We ran r²SCAN+rVV10 on the etch step (*O)SiF3 + HCl(g) → *OH + SiClF3(g) (HCl breaking the last Si-O back bond; once the site has reacted with 2 HF) on silanol-terminated alpha-cristobalite SiO2 (101) surface, 4.9 OH nm⁻², all single silanols (1.63 nm² surface cell) and found that its r(O–H) for the newly formed bond, product is 0.98 angstrom.